Simulation summary

HSE06 gives a neutral O interstitial defect in Ga1 Rh5 S8 (I-4m2) (28-atom simulation cell) (remark: doubtful: the run may have ended in a false, metastable or unconverged electronic or spin state) a density of states N(E) averaged over approximately EF ± 0.4 eV of 0.288 states/eV per atom.
HSE06 gives the Hf2TlC MAX phase(10-10) surface (11.5 Å slab) a calculated energy band gap of 0.00 eV.
optPBE-vdW predicts that Se1 Ti3 (P1) has a density of states N(E) averaged over approximately EF ± 0.4 eV of 0.899 states/eV per atom.
PBEsol predicts that the (110) surface of Fe5Pt4Pd (P4/mmm) (7.6 Å film) has a magnetization M of 1.70 μB/atom.
r2SCAN gives B4 Co3 Ni1 (Cm) a density of states N(E) averaged over approximately EF ± 0.4 eV of 0.404 states/eV per atom and a mixing energy relative to CoB and NiB in the Cmcm structure of -3.522 meV atom⁻¹.
r2SCAN predicts that the Ca1 Cr2 O8 Sr1(100) surface (I-4m2) (3.7 Å slab) has a calculated energy band gap of 3.22 eV.
SevenNet-0 (machine-learned potential) gives Hf1 Mg2 N6 Zr3 (C2/m) a ΔHf of -1.49 eV per atom.
HISS gives YSnSi (Fdd2) (remark: doubtful: the cell and its end members may not have kept one structure) a mixing energy relative to YSi2 and YSn2 in the I41/amd structure of 84.63 meV atom⁻¹.